First-principles data

tetragonal InGa₄N₅ (space group #82), point defect Gaᵢ⁰, 30-atom cell by PBEsol (remark: doubtful: the moment doesn't fit the electron count, so bands are partly filled on this k-mesh) → total spin moment per cell 0.778 μ_B, maximum local spin moment 0.106 μ_B
monoclinic CaNi₂O₄ (space group #15), point defect V_{Ni}⁰, 28-atom cell by PBEsol → total spin moment per cell 1.999 μ_B, maximum local spin moment 0.671 μ_B
trigonal SnGe₂SeTe₂ (space group #156), point defect B_{Ge} (next to 6 Te), 12.5% B by PBE → total spin moment per cell 0.974 μ_B, maximum local spin moment 0.578 μ_B
Pb2ZrTiO6 (space group Pmm2), Sb substituting for Pb, 1 in 8 by PBE (remark: doubtful) → total spin moment per cell 0.000 μ_B, maximum local spin moment 0.000 μ_B
triclinic Li₂CuMoWO₈ (space group #1), point defect V_{Li}⁰ (site 2 of 2), 26-atom cell by r²SCAN+rVV10 → total spin moment per cell 3 μ_B, maximum local spin moment 0.927 μ_B
tetragonal KAg₂SbS₄ (space group #121), point defect Cd_{Ag}, 1 in 8 by PBE (remark: doubtful) → total spin moment per cell 0.179 μ_B, maximum local spin moment 0.006 μ_B
TiSnS3Se (space group P3m1), neutral Sn-on-Se antisite, 24-atom cell by LDA (remark: doubtful) → total spin moment per cell 0.290 μ_B, maximum local spin moment 0.082 μ_B
monoclinic Cs₂MnTe₂ (space group #15), point defect Ag_{Mn}, 1 in 6 by r²SCAN+rVV10 → total spin moment per cell 4 μ_B, maximum local spin moment 4.346 μ_B
trigonal CdZn₅S₄Se₂ (space group #156), point defect Sb_{Se} (next to 1 Cd and 3 Zn), 1 in 6 by PBE (remark: doubtful: the moment doesn't fit the electron count, so bands are partly filled on this k-mesh) → total spin moment per cell 0.641 μ_B, maximum local spin moment 0.126 μ_B
cubic CdSc₂O₄ (space group #227), point defect Sc_{Cd}⁰, 28-atom cell by LDA (remark: doubtful) → total spin moment per cell 0.000 μ_B, maximum local spin moment 0.000 μ_B
trigonal MgGe₂Br₆ (space group #164), point defect In_{Ge}, 1 in 8 by RPBE (remark: doubtful: the moment doesn't fit the electron count, so bands are partly filled on this k-mesh) → total spin moment per cell 0.778 μ_B, maximum local spin moment 0.193 μ_B
γ-HMnO2 (space group P21/c), neutral O vacancy (4-fold site), 32-atom cell by r²SCAN+rVV10 → total spin moment per cell 0.000 μ_B, maximum local spin moment 3.749 μ_B
stishovite (silica), point defect N_{O}, 6.25% N by LDA → total spin moment per cell 1 μ_B, maximum local spin moment 0.709 μ_B
trigonal Sc₅InN₆ (space group #164), point defect V_{Sc}⁰ (site 3 of 3), 48-atom cell by LAK (remark: doubtful: the moment doesn't fit the electron count, so bands are partly filled on this k-mesh) → total spin moment per cell 2.122 μ_B, maximum local spin moment 0.218 μ_B
Ga3P2As (space group P3m1), Fe substituting for Ga (next to 4 P), 1 in 12 by PBE (remark: doubtful: the moment doesn't fit the electron count, so bands are partly filled on this k-mesh) → total spin moment per cell 2.222 μ_B, maximum local spin moment 1.999 μ_B
monoclinic Ge₄SSe₃ (space group #6), point defect Al_{Ge} (site 1 of 4), 12.5% Al by HSE06 → total spin moment per cell 1 μ_B, maximum local spin moment 0.178 μ_B
CdI2-type magnesium iodide, point defect Mg_{I}⁰, 27-atom cell by LDA (remark: doubtful) → total spin moment per cell 0.000 μ_B, maximum local spin moment 0.000 μ_B
trigonal Cd₂ZnS₃ (space group #156), point defect P_{S} (site 6 of 6), 5.56% P by PBE (remark: doubtful: the moment doesn't fit the electron count, so bands are partly filled on this k-mesh) → total spin moment per cell 0.556 μ_B, maximum local spin moment 0.105 μ_B
ScNbN2Br2, C substituting for N (site 2 of 2) in a sheet, 25% C by PBEsol (remark: doubtful: the moment doesn't fit the electron count, so bands are partly filled on this k-mesh) → total spin moment per cell 0.520 μ_B, maximum local spin moment 0.152 μ_B
molybdenite (molybdenum disulfide) (space group #194), point defect Fe_{Mo}, 1 in 8 by LDA → total spin moment per cell 2 μ_B, maximum local spin moment 1.658 μ_B
rhombohedral Al₂CS (space group #160), point defect N_{C}, under -2% of biaxial strain in the (0001) plane (on the ordered crystal's own axes), 1 in 7 by LDA (remark: doubtful) → total spin moment per cell 0.003 μ_B, maximum local spin moment 0.000 μ_B
hexagonal In₂GaAlO₆ (space group #187), point defect Zn_{Al}, 1 in 4 by LDA → total spin moment per cell 1 μ_B, maximum local spin moment 0.117 μ_B
ReSTe (space group I-4m2), neutral Re-on-S antisite, 24-atom cell by PBE (remark: doubtful: the moment doesn't fit the electron count, so bands are partly filled on this k-mesh) → total spin moment per cell 2.671 μ_B, maximum local spin moment 1.845 μ_B
trigonal PtSSe (space group #156), point defect Fᵢ⁰, 24-atom cell by r²SCAN+rVV10 (remark: doubtful) → total spin moment per cell 0.001 μ_B, maximum local spin moment 0.000 μ_B